Computed values

HSE06 gives a Hf atom (bonded to 6 O at 2.04 to 2.31 Å; 2.0 Å from the defect's centre; 3.9 Å into the monoclinic HfO2 from the interface) at an O vacancy (charge -2; 2.5 Å into the monoclinic HfO2 from the interface) in a stack of monoclinic HfO2(001) on amorphous SiO2 (remark: one small model of the interface) a q_IAO(Hf) in the ground state of 1.06 e.

HSE06 gives a Hf atom (bonded to 6 O at 2.02 to 2.32 Å and 2 F at 2.14 to 2.50 Å; bonded to the added F; 0.2 Å into the amorphous HfO2 from the interface) at an O vacancy with added 2 F (charge 0; 0.2 Å into the amorphous HfO2 from the interface) in a stack of a-HfO2 on a-InGa3Zn2O8 (remark: one small model of the interface; includes a wider rearrangement of the stack; a lower structure may be missing) a q_IAO(Hf) in the ground state of 1.54 e.